Calculated properties

LDA predicts that tungsten trisulphide (P-42<sub>1</sub>m, tetragonal) has an energy relative to the P4/nmm structure of -90.49 meV/atom.